1. monoclinic YBi3S4Se2 in Pm: DFT-LDA (remark: doubtful: it includes the strain energy of another functional's geometry) energy relative to the composition-weighted average of Bi2S2Se and Y2S2Se in their R-3m forms 4.646 meV per atom